## TiGeWO6 in Cc
r²SCANh results
magnetic moment: 0.0 μB per atom

## ZnSb2 in C2/c
Boltzmann equation in r²SCAN results
r2SCAN BTE coherent share of κ_lat at 300 K: 2.85 %
mean phonon Γ/ω at 300 K (r2SCAN BTE): 0.92 %

## Be7Ti3Si2 in C2
r2SCAN meta-GGA results
magnetic moment: 0.0 μB per atom

## LaNiBi in F-43m, temperature: 900, bands: hse06, carriers: electrons, doping: 19
AMSET without the carriers' screening of phonons (r²SCAN's bands fitted to HSE06's, with spin-orbit coupling) results
n-type carrier mobility at 900 K computed with AMSET: 76 cm²/(V s)
AMSET electron mobility along the second-best axis at 900 K: 76 cm²/(V s)
Fröhlich scattering fraction for electrons in the impurity-free crystal at 900 K: 90 %
electron POP scattering rate at 900 K (undoped crystal): 37.0 per ps
AMSET carrier mobility at an n-type doping level of 10¹⁹ cm⁻³ and T = 900 K: 71 cm²/(V s)
electrical conductivity σ calculated with AMSET for 10¹⁹ cm⁻³ electron doping at 900 K: 375 S/cm

## VBO4 in P3121
r²SCAN+U results
E_compound − E_competing phases: 6 meV atom⁻¹

## Zr2CI2 in R-3m
r²SCAN+D4 results
shear modulus: 25 GPa
elastic modulus: 62 GPa

## SrLa2O6 in C2/m
r2SCAN meta-GGA results
density: 5.79 g/cm^3
E_compound − E_competing phases: 49 meV atom⁻¹
cohesive energy Ec: 5.71 eV atom⁻¹

## Cs5SiBiAs2 in Pnma
r2SCAN meta-GGA results
density: 4.65 g/cm^3
E_compound − E_competing phases: 2 meV atom⁻¹
cohesive energy Ec: 2.34 eV atom⁻¹

## YLaO2Te in I4mm
DD-r²SCANH with spin-orbit coupling results
minimum direct energy gap less the fundamental gap with the dielectric-dependent hybrid DD-r²SCANH: 0.56 eV

## ordered Hg0.5Zn0.5As2 in Pc, gap: own, wavelength: 1064, thickness: 500
r²SCAN with independent particles and HSEsol's gap, at long wavelengths results
index of refraction n(λ → ∞) at the independent-particle level: 3.42
long-wavelength birefringence in the independent-particle approximation: 0.102

## SnAg4 in P21/m
r²SCAN+rVV10 results
density: 10.09 g/cm^3
E_compound − E_competing phases: 1 meV atom⁻¹
cohesive energy Ec: 3.23 eV atom⁻¹
N(EF): 0.25 per eV per atom
expt.: SnAg4 (Mg type (hP2), P63/mmc): density = 10 g/cm³

## MoHg2O4 (102) surface in P21/c
r2SCAN meta-GGA results
remark: perhaps lowered by a distortion
E_surf: 0.2 J/m²

## Ta2Ti2Cu3O12 in Pn-3, gap: own, wavelength: 193, period: 100, width: 30, height: 150
r²SCAN with the gap of r²SCANh, with independent particles results
n_film(193 nm): 2.19
film k at 193 nm: 1.09

## Mg3CuO4 in I41/acd
r²SCAN+U+rVV10 results
remark: the magnetic order is undecided
maximum local magnetic moment: 0.65 Bohr magnetons
magnetic polarization J: 0.00 T
energy change from FM to the most stable non-FM ordering: 0.0 meV per magnetic atom

## Ba2Pr3Cu4 in Immm
r²SCAN+rVV10 results
density: 5.80 g/cm^3
E_compound − E_competing phases: 50 meV atom⁻¹
N(EF): 0.73 per eV per atom

## SnBe7Cu2Te10 (001) surface in P-421m
r2SCAN meta-GGA results
E_vac − E_VBM: 5.0 eV

## Be2Si9S20 (100) surface in I-42m
r2SCAN meta-GGA results
E_vac − E_VBM: 6.4 eV

## η-Ta2N3 in Pnma
G0W0@r²SCAN results
τe at 2 eV (G₀W₀): 6.4 fs
electron IMFP at 2 eV (G0W0): 2.1 nm
electron IMFP at 5 eV (G0W0): 0.5 nm
τh at 2 eV (G₀W₀): 8.5 fs
inelastic mean free path (IMFP) of 2 eV holes from G₀W₀: 2.4 nm

## SbTe5 in P2/m
rev-vdW-DF2 results
enthalpy of formation: 0.0 eV atom⁻¹

## Zr3Sc2N6 (131) surface in C2/m
r2SCAN meta-GGA results
E_surf: 1.3 J/m²

## Ca2LuO2N in I4/mmm
r2SCAN meta-GGA results
r2SCAN-calculated ε_inf: 5.23

## Cu3Na3SeS2 in Cmcm
r²SCAN+rVV10 results
computed Kane parameter Ep for the transition across the lowest direct bandgap: 3.38 eV

## SnZn2ON2 in I-4m2
DD-r²SCANH with spin-orbit coupling results
minimum direct energy gap less the fundamental gap with the dielectric-dependent hybrid DD-r²SCANH: 0.00 eV

## TaCrB2 in Amm2
DFT (PBEsol) results
B0: 302 GPa